Simulation summary

scission of AlH2(CH3)* into AlH2* and CH3* on Al-terminated ZrAl3 (110) in the D0₂₃ (ZrAl3-type) structure was studied in RPBE//rev-vdW-DF2, where its activation energy (E_a) relative to the adsorbed reactant state equals 0.60 eV and its transition-state energy relative to the gas-phase reactant equals -1.16 eV.
Within LDA + Kubo-Greenwood on PBEsol geometries, randomly distributed Nb_Sc substitutional defects in cubic ScAl3 [Pm-3m, no. 221] (5.8 per 100 lattice sites, or 23% of the Sc sites, atoms at rest, averaged over directions) is found to have an electrical resistivity in the T → 0 limit of 28.0 micro-ohm cm and a residual electrical resistivity normalized by defect concentration of 4.9 μΩ cm per % of sites.
Within r2SCAN meta-GGA, monoclinic (P21/c) HfO2 with Y on 9.38% of the cation sites and V on 9.38% of the cation sites (stress-free, one quasi-random Hf26Y3V3O64 cell) (remark: not checked against measurements) is found to have an energy relative to the polar o-phase (Pca2_1) of -25.7 meV per formula unit.
A C atom (in C4H10Ga; bonded to 3 H and C; one of 2 alike) of the adsorbed product of the step GaEt3 → GaEt2* + Et* on pristine TiN (100) facet (coverage 0.86 per nm²) was studied in PBEsol ΔSCF on r²SCAN+rVV10 geometries (remark: its lab check passed, but had no case like this; the product may have lower forms; the hole is probably overscreened in this small cell; a charge-transfer final state, so the main line may lie higher), where its C 1s core-level binding energy (CLBE, Fermi-level reference, aligned to one measured peak) equals 285.50 eV.
Within rev-vdW-DF2, Co(Me-amd)2 adsorbed on Si-terminated CoSi2(111) precovered with 6.1 I per nm² (1.49 nm² cell, Me-amd: N,N'-dimethylacetamidinate) (remark: an adsorbed state may be short-lived; the search may have missed a lower arrangement of the layer) is found to have a maximum Co–N bond distance in the adsorbate of 1.89 Å, a maximum C–N bond distance in the adsorbate of 1.44 Å, a Co–C bond length in the adsorbate of 2.35 Å and a longest C–C bond in the adsorbed species of 1.50 Å.
Within r²SCAN ΔSCF, La on Hf's site next to Ti on Hf's site in HfSiO4 [I41/amd] (charge -1, atom: O with 1 Si at 1.62 Å, 1 Ti at 2.03 Å and 1 La at 2.34 Å, 2.0 Å from the defect) (remark: such values missed their lab check) is found to have an O 1s BE shift vs. pristine crystal of -0.71 eV, an O 1s BE shift due to initial-state effects, relative to the perfect lattice of -0.47 eV and a final-state contribution to the O 1s core-level shift relative to the perfect crystal of -0.24 eV.
Within r²SCAN+rVV10, rock-salt-structured CaO with Ca-site Mg substitution (1 in 16 f.u.) (stress-free, space group Im-3m, pseudocubic axes a ≤ b ≤ c) (remark: not checked against measurements) is found to have a lattice parameter along the a axis of 4.747 Å, a b-axis lattice constant of 4.747 Å, a c-axis lattice constant of 4.747 Å and a cell volume per formula unit of 26.74 Å3.
Interstitial Ag at the perfect 60° dislocation in cubic Si [Fd-3m, no. 227] (Burgers vector 1/2⟨110⟩, line along ⟨110⟩, glide plane (111), core structure: glide set, with a 5/7 ring and its core atoms paired along the line, one defect per 15.4 Å of line) was studied in HSE06 on r²SCAN geometries (remark: not checked against measurements), where its most stable charge state at the dislocation core with the Fermi level at mid-gap equals 1 e and its stable q (bulk site, E_F − E_V = E_g/2) equals 1 e.
The Mg–Sc complex (Mg_Si–Sc_Si) in 4H-SiC [P6_3mc, no. 186] (4H polytype, charge -1, spin 1, on the hexagonal site of Si and the quasi-cubic site of Si, about C1 symmetry) was studied in r²SCAN on HSE06 geometries (remark: the ground state is unsure), where its net unpaired spin on all carbon atoms combined equals 1.81 electrons, its net unpaired spin on all magnesium atoms combined equals 0.07 electrons, its net unpaired spin on all scandium atoms combined equals 0.08 electrons and its net unpaired spin on all silicon atoms combined equals 0.04 electrons.
Within DFT (PBEsol), Be interstitial migration in alpha-CaF2 (path: the lowest for long-range travel, charge +2) (remark: a rival form or path lies close; not checked against measurements) is found to have a lowest principal component of the activation elastic dipole tensor, transition state minus the orientation average of the ground state (positive if the crystal expands) of -3.7 eV, an intermediate principal value of the saddle-point elastic dipole tensor relative to the orientation-averaged ground state (positive = expansive) of 0.6 eV and a ΔP_max, largest principal elastic dipole of the transition state after subtracting the orientation-averaged ground-state dipole (positive for dilatation of the crystal) of 3.3 eV.
Within HSE06 hybrid DFT, a Mn substitutional on Sn in rutile SnO2 [P4_2/mnm, no. 136] (charge -1, spin 2, about C2h symmetry, nucleus: Mn with 6 O at 1.95 to 2.12 Å, part of the defect and with the most spin) (remark: transition-metal guests' couplings missed their lab check; the orbital term is left out, and may be large) is found to have a principal value of A(⁵⁵Mn) with the smallest absolute value of -95.0 MHz, an intermediate-magnitude principal value of the ⁵⁵Mn hyperfine tensor of -139 MHz, a strongest principal component of the manganese-55 hyperfine interaction of -211 MHz and a core-polarization (CP) term of the ⁵⁵Mn isotropic HFCC of -248 MHz.
An Au substitutional on Zn in wurtzite ZnO [P6_3mc, no. 186] (net spin 0 μB at charge +1 and 1 μB at charge 0) was studied in r²SCAN + one-dimensional multiphonon theory with HSE06 coupling (remark: one vibration describes it poorly; from an extrapolated curve; such values missed their lab check badly, and real capture can be far faster), where its direct multiphonon-emission cross section for valence-band hole capture at 300 K, q = 0 equals 2.8e-17 cm².
The etch step (*Ge)2SiCl2 → the surface without it + SiCl2(g) (SiCl2 leaving; once the site has reacted with 1 Cl2) on (2×1)-reconstructed Si0.5Ge0.5(100) surface with each dimer atom terminated by one chlorine atom (at the Si that starts bonded to Cl at 2.03, Cl at 2.09, Ge at 2.37 and Ge at 2.43 Å, whose 2.37 Å bond breaks, whose 2.43 Å bond breaks, 1.22 nm² cell) was studied in HSE06-D3(BJ)//r²SCAN+rVV10 (remark: includes the strain of a crowded layer; its k-points omit Γ, so the gap may be too wide; one random arrangement of the alloy), where its computed E_g of the thin slab before reaction, surface states included equals 1.89 eV, its highest occupied level of the slab relative to the vacuum level before reaction equals -6.58 eV, its lowest unoccupied level of the slab relative to the vacuum level before reaction equals -4.69 eV, its computed thin-slab band gap including surface states after the reaction step and removal of any gaseous product equals 1.11 eV, its E_HOMO − E_vac of the slab (after the step, any gaseous product desorbed) equals -6.71 eV and its bottom of the slab's unoccupied states relative to vacuum at the end of the step, with any evolved gas removed equals -5.60 eV.
Ru(10-10) with one Ru atom 0.7 Å below the surface replaced by Sc was studied in BEEF-vdW on rescaled rev-vdW-DF2 geometries (remark: the same calculation in rev-vdW-DF2 missed its lab check on pure metals), where its Sc_Ru defect formation energy with chemical potentials from solid Sc and solid Ru equals -1.39 eV and its energy change on moving the impurity to this site from an equivalent site 4.6 Å below the surface equals -0.98 eV.
Within HSE06 ΔSCF on r²SCAN+rVV10 geometries, an F atom (in C4F3; bonded to C; F-C 1.36 Å; one of 2 alike) of reacted hexafluorobutadiene (split into 3 × F (on La) and C4F3 (on La and O)) on pristine hexagonal La2O3(0001) (coverage 0.83 per nm²) (remark: not checked against measurements; other products may be lower; a little less sure, as it converged slowly) is found to have a core-level F 1s binding-energy shift (relative to F bonded to C in gaseous C4F6, a weighted mean over 6 such atoms) of -2.79 eV.
Within TASK, substitutional N on an O site near the amorphous SiO2/amorphous InGaZnO4 interface (1.3 Å into the amorphous InGaZnO4 from interface 1) (remark: one site in one model; a metastable level in HSE06; the glass itself may hold the carrier; includes a wider rearrangement of the stack; a lower state of another sort isn't counted; an unsure charge correction; the same calculation in HSE06 missed its lab check) is found to have a (+5/+4) charge transition level above the VBM of amorphous InGaZnO4 of 0.84 eV.
sulfur at the coincidence-lattice interface of molybdenum (110) with the nitrogen-terminated (0001) face of WC-type TaN (substituting for Mo 3.1 Å from the interface plane, one solute atom per 1.05 nm², matched at 15:14 surface cells, rotated by 0.4°, TaN strained by 1.4% and -0.7%) was studied in r2SCAN meta-GGA (remark: not checked against measurements; an idealized interface, with no sites tried inside the TaN), where its E_seg vs. substitutional solute in bulk Mo (E_seg < 0: segregation favored) equals -0.85 eV.
Within r²SCAN with semicore states, an O atom (bonded to 2 Ga and 1 Zn at 1.84 to 1.94 Å) in amorphous 1:4:1 indium-gallium-zinc oxide (defect-free, quenched sample 8) (remark: such values missed their lab check; a learned potential made the glass) is found to have an oxygen-17 quadrupolar coupling C_Q of 5.38 MHz.
Within r²SCAN+rVV10 on rev-vdW-DF2 geometries, an ordered monolayer of the amine C18H39N (R-NH2 → RNH2*, R = octadecyl) on bare Re(0001) (5.08 molecules per nm², 1 per cell) (remark: this kind of calculation missed its lab check; such changes were mostly too negative) is found to have a WF shift vs. uncoated substrate of -3.22 eV.
The Ga–N complex (Ga_Ge–N_Ge) in diamond-cubic Ge [Fd-3m, no. 227] (at the measured lattice, charge 0, C3v symmetry) was studied in RPBE, where its average distance between the defect N and its 3 neighbouring Ge atoms in a supercell of 64 lattice sites sampled at a single k-point equals 2.099 Å.
Within r2SCAN meta-GGA, an O atom (bonded to 4 Zn; 2.72 Å from the defect) at interstitial H (charge -1; as H on metal; nearest metals Zn at 1.7 Å, Zn at 1.7 Å, Zn at 2.6 Å, Zn at 2.7 Å and Zn at 2.9 Å) in amorphous oxide of In and Zn in the atomic ratio 1:2 (remark: not checked against measurements; a learned potential made the glass; usually not the lowest form at this charge; includes a lasting rearrangement of the glass; without the cell's charged background, about 0.2 eV higher per unit of positive charge; with the core hole its sign may differ) is found to have an O 1s binding energy shift without final-state effects, relative to the O average in the defect-free film of -0.14 eV and an initial-state oxygen 1s core-electron binding energy minus that of the same atom without the defect of 0.00 eV.
Within r²SCAN+rVV10, the band of the O-H stretch of weakly hydrogen-bonded OH bonded to Si (the lower in wavenumber of 2 such; 3 modes per cell) at the reacting site before the step O-SiMe3* + WF6 → O-WF5* + SiMe3F (earlier: SiMe3(NMe2) binds at O-H and loses NMe2 as HNMe2) on SiO2(101) (α-cristobalite, 4.9 single silanols/nm²) (1.6 nm² cell) (remark: such values missed their lab check in r2SCAN+rVV10; rough for a hydrogen-bonded group) is found to have a 0→1 transition wavenumber (Morse oscillator estimate) of 3495 cm⁻¹.
An ordered monolayer of the alcohol C18H38O (R-OH → RO* + ½ H2, R = octadecyl) on clean Rh(111) single-crystal surface (4.02 molecules per nm², 1 per cell) was studied in rev-vdW-DF2 (remark: this kind of calculation missed its lab check; such changes were mostly too negative), where its WF shift vs. uncoated substrate equals -2.04 eV.
Within r²SCAN+rVV10//rev-vdW-DF2, the reaction HCHO* → CH2* + O* on Mo(110) precovered with 10.7 O per nm² (1.12 nm² cell) (remark: the same calculation in rev-vdW-DF2 missed its lab check on clean surfaces' barriers; the layer has a lower arrangement that the search missed; any barrier to entering the layer is left out) is found to have a transition-state energy relative to the gas-phase reactant of -1.31 eV.
intermediate II of the aqueous-phase hydrolysis of Si–N in Si(NH2)2(OH)–NHSiH3 (silicon nitride cluster) (2 further explicit waters, in pure water, associative path; at this point: adduct) was studied in B3LYP-D4/C-PCM, where its interatomic distance r(Si-N) for the bond to the departing group equals 2.027 Å.
Within transition-state theory on PBEsol with r²SCAN+rVV10's prefactor, a single tungsten adatom on Cu(111) whose surface layer is a quarter Al (remark: not checked against measurements; functionals disagree on its spin; the added element's arrangement is assumed) is found to have a jump rate per path along the easiest diffusion direction at 25 °C of 1.5e+07 s⁻¹, a jump rate per path along the easiest diffusion direction at 100 °C of 1.4e+08 s⁻¹, a jump rate per path along the easiest diffusion direction at 250 °C of 1.9e+09 s⁻¹ and a jump rate per path along the easiest diffusion direction at 400 °C of 8.2e+09 s⁻¹.
Within r2SCAN meta-GGA, an O atom (bonded to 3 Ga; 2.69 Å from the defect) at an O vacancy (charge +2; the missing O was bonded to 3 Ga; nearest metals Ga at 2.0 Å, Ga at 2.1 Å, Ga at 2.7 Å, Ga at 2.9 Å and Ga at 3.3 Å) in amorphous oxide of Ga and Zn in the atomic ratio 5:1 (remark: not checked against measurements; a learned potential made the glass; includes a lasting rearrangement of the glass; without the cell's charged background, about 0.2 eV higher per unit of positive charge; with the core hole its sign may differ) is found to have an O 1s binding energy shift without final-state effects, relative to the O average in the defect-free film of 0.99 eV and an initial-state oxygen 1s core-electron binding energy minus that of the same atom without the defect of 0.19 eV.
Within r²SCAN on r²SCAN+rVV10 geometries, a Zr atom (bonded to 4 Cl, and to 2 N of the surface) of intact adsorbed ZrCl4 on pristine GaN (10-10) facet (coverage 1.01 per nm²) (remark: less sure, as electrons probably drifted into a level that the hole pulls down) is found to have an atoms-in-molecules (AIM) charge on Zr with the core vacancy present and its charge counted of 2.21 e and a ΔN_Bader of the adsorbate (core-hole state minus ground state, overestimates charge transfer) of 0.70.
Within HSE06 on r²SCAN geometries, the recoil ejection of F from the surface of monoclinic HfO2(-111) with a hydroxylated surface of 2.3 μ1-OH and 2.3 bridging OH per nm², in which 3.1 OH per nm² were replaced by F (kick along the outward normal to the F atom, which has 2 F-Hf bonds to the surface and lies 1.11 Å below the highest atom, 1.31 nm² cell at 0 K) (remark: not checked against measurements) is found to have a frozen-geometry removal energy E_rem of neutral F of 7.18 eV.
Within PBEsol on r²SCAN geometries, Rh migration by the interstitial mechanism in WN [Pm-3m] (remark: not checked against measurements) is found to have an E_m (3D) of 4.83 eV and a dissolution energy of Rh at the rate-limiting saddle point (reference: bulk rhodium) of 7.21 eV.
An O atom (bonded to 4 In at 2.08 to 2.36 Å) in amorphous oxide of In and Ga in the atomic ratio 3:1 (defect-free, quenched sample 6) was studied in r²SCAN with semicore states (remark: such values missed their lab check; a learned potential made the glass), where its oxygen-17 quadrupolar coupling C_Q equals 1.50 MHz.
Within HISS, a Si vacancy with added 3 H near the interface of Si3N4 on Si(001) (3.8 Å into the Si from interface 1) (remark: one site in one model; the defect moves or rebonds away from this site; includes a wider rearrangement of the stack; the carrier is trapped on other atoms nearby; not checked against measurements) is found to have an E_bind(3 H) referenced to free atoms, positive for binding, q = 0 for both initial and final states of 9.01 eV and an energy gained on binding 3 isolated hydrogen atoms, Fermi level at mid-gap of Si of 9.01 eV.